[DFT-HSE06] tetragonal TaRu2RhAl2 [P4mm, tetragonal]: near-Fermi-level density of states (DOS, window half-width ≈ 0.2 eV) = 0.211 states/eV per atom
[DFT-HSE06] tetragonal Sc2N [I41/amd, tetragonal] (remark: doubtful: it includes the strain energy of another functional's geometry): ΔH_f = -1.35 eV/atom
[rVV10] trigonal Hf5S3Se5Te2 [P3m1, trigonal], +4.5% equibiaxial strain in (0001): volume = 27.5 Å³/atom
[DFT-PBEsol] RbKNb2O6 [I4mm] (remark: doubtful: the cell and its end members may not have kept one structure): energy of mixing ΔE_mix (reference states: KNbO3 and RbNbO3, both in space group P4mm) = 3.838 meV per atom
[r2SCAN+D3(BJ)] YMnSi [P4/nmm]: volume = 18.2 Å³/atom
[DFT (LDA)] cubic Ba2TiNbO6 [Fm-3m, cubic], at 2 GPa: near-Fermi-level density of states (DOS, window half-width ≈ 0.2 eV) = 0.211 states/eV per atom
[DFT-HSE06] tetragonal NaZnAsO4 [I-4, tetragonal]: theoretical minimum direct band gap = 5.215 eV
[DFT-PBEsol] rhombohedral Ni5Pb [R32, rhombohedral]: near-Fermi-level density of states (DOS, window half-width ≈ 0.2 eV) = 1.411 states/eV per atom, spin polarisation in the vicinity of the Fermi level = -21.01 %, polycrystalline shear modulus in the Voigt-Reuss-Hill approximation = 57.88 GPa, Young's modulus E in the Hill approximation = 157.2 GPa, elastic stiffness coefficient c11 = 272.1 GPa, elastic stiffness coefficient c12 = 160.2 GPa
[DFT-r2SCAN] monoclinic InAl2P2As [Cm, monoclinic], cell parameters taken from InAl2P2Sb: theoretical electronic band gap = 1.77 eV
[ωB97X] 4H-SiC [P63mc, hexagonal], uniaxially strained by +1.6% along [11-20]: theoretical minimum direct band gap = 9.540 eV; vs observed: unstrained SiC (cubic, F-43m): smallest direct gap 6.0 eV (300 K)
[PET-OMat-S (machine-learned potential)] BaMg2S3 [P-3m1]: ΔH_f = -1.51 eV/atom
[revTPSS] HfZrCo2Zn [Imm2], +2.25% uniaxial strain along [010]: near-Fermi-level density of states (DOS, window half-width ≈ 0.2 eV) = 0.912 states/eV per atom